First-principles data

[HISS] C on Si's site with added H near the interface of nitrided SiO2 on 4H-SiC(11-20), Δz = 6.8 Å into 4H-SiC from interface 1 (remark: one site in one model; the passivant doesn't stay bonded at the defect; the same calculation in HSE06 missed its lab check): ε(+1/0) − E_VBM, 4H-SiC = 1.69 eV, ε(0/-1) − E_VBM, 4H-SiC = 3.05 eV